Computed values

compound	space group	functional	remark	result
HfAg3	P4/nmm, no. 129	DFT (r2SCAN)	metallic, and in good metals electrons carry most of the heat	bulk over shear modulus 3.19; longitudinal sound speed 3.61 km/s; transverse sound speed 1.69 km/s; mean sound speed 1.91 km/s; Debye temperature 214 K; minimum lattice thermal conductivity 0.56 W/(m K)
Nb8V	I4/mmm, no. 139	DFT (r2SCAN)	-	mean Bader basin volume (Nb) 18.1 Å³; mean Bader basin volume (V) 14.1 Å³
Ag5In	R32	DFT (r2SCAN)	-	shear modulus 26.9 GPa; Young's modulus 73.9 GPa; Poisson ratio 0.37; density 10.1 g/cm³; hydrostatic bulk modulus 97.9 GPa; universal anisotropy index 0.41
Ca3ZnIn3Ge2	P-62m	DFT (r2SCAN)	-	plasma frequency 3.34 eV; rms Fermi velocity 5.61 ×10⁵ m/s; resistivity times mean free path 27.1 ×10⁻¹⁶ Ω m²; lowest plasma frequency 3.31 eV; highest plasma frequency 3.40 eV; resistivity times mean free path along best axis 26.1 ×10⁻¹⁶ Ω m²
columbite-type CdV2O6	-	hybrid DFT (HSE06)	-	calculated least direct gap 3.73 eV; calculated band gap with spin-orbit coupling 3.70 eV
Sr3CaRe2N6	P-3m1	DFT (r2SCAN)	-	distance to the next valence band 0.34 eV
CaAlSiH	P3m1	r2SCAN shifted to the HSE06 gap	-	calculated onset above band gap 0.80 eV; onset of direct absorption at 10 per μm 2.10 eV; direct absorption at 589 nm 10 per μm; efficiency of an ideal solar cell 0.5 μm thick by direct absorption 12.0 %
CaY2Po4	P2/m, no. 10	r2SCAN+rVV10	-	electron density of states mass 0.57 m_e; effective density of conduction states at 300 K 1.1e+19 per cm³; distance to the next conduction band 0.07 eV; hole mass 0.39 m_e; hole density of states mass 0.48 m_e; effective density of valence states at 300 K 8.4e+18 per cm³
AgSeBr4	C2/c	hybrid DFT (HSE06)	-	calculated least direct gap 0.70 eV
NaZnCrCl6	P-31c, no. 163	r2SCAN+U	-	Curie Weiss temperature -1.5 K
Sc2Rh2In3	C2/m, no. 12	DFT (r2SCAN)	-	plasma frequency 3.77 eV; rms Fermi velocity 4.79 ×10⁵ m/s; resistivity times mean free path 17.9 ×10⁻¹⁶ Ω m²; lowest plasma frequency 3.18 eV; highest plasma frequency 4.06 eV; resistivity times mean free path along best axis 15.0 ×10⁻¹⁶ Ω m²
C30H16Cl2CuN4O4	P-1, no. 2	hybrid DFT (HSE06)	-	sizes of the largest moments within atomic spheres (Cu) 0.68 μB